{"compound": "K2RbYI6", "space_group": "R3", "method": "r2SCAN", "static dielectric constant": 5.6}
{"compound": "K3Ag3As2", "space_group": "R-3m", "method": "r2SCAN+D3(BJ)", "static dielectric constant": 11.7}
{"compound": "CaCP2", "space_group": "R-3m", "method": "PBEsol", "remark": "doubtful", "static dielectric constant": 17.7}
{"compound": "RbLaO2", "space_group": "R3m", "method": "PBEsol", "static dielectric constant": 17.9}
{"compound": "Sc3Al2GaN6", "space_group": "P3m1, No. 156", "method": "r2SCAN+D3(BJ)", "static dielectric constant": 11.3}
{"compound": "MgCd2BeSe4", "space_group": "Pm", "method": "PBEsol", "remark": "doubtful", "static dielectric constant": 9.5}
{"compound": "Mg2Zn2SnGeO8", "space_group": "C2/m, No. 12", "method": "PBEsol", "static dielectric constant": 10.8}
{"compound": "Al4SiGe3P4", "space_group": "Cm", "system": "+1% biaxial strain in the (001) plane", "method": "r2SCAN", "remark": "doubtful", "static dielectric constant": 11.2}